Task: estimate the HSE06 result for DyBiO2Cl2 [Pmma] (remark: 4f moments left out).
Answer: magnetic moment 0.0 μB per atom

Q: What does r2SCAN give for Ti4Ta3N8 [P-1]?
A: The magnetic moment is 0.0 μB per atom.

Q: What does r2SCAN give for KLuYSbO6 [C2]?
A: The magnetic moment is 0.0 μB per atom.

Q: What does PBEsol give for CdPt3O4 [Pm-3n]?
A: The magnetic moment is 0.0 μB per atom.

Task: estimate the r2SCAN+U result for mullite-type Bi2Fe4O9.
Answer: magnetic moment 0.0 μB per atom

Task: estimate the HSEsol result for Al3BC [Pnma].
Answer: magnetic moment 0.0 μB per atom

Task: estimate the r2SCAN result for CrZr6I12 [R-3].
Answer: magnetic moment 0.0 μB per atom

Task: estimate the r2SCAN+rVV10 result for CrMo2N6H6 [P63/mcm].
Answer: magnetic moment 0.0 μB per atom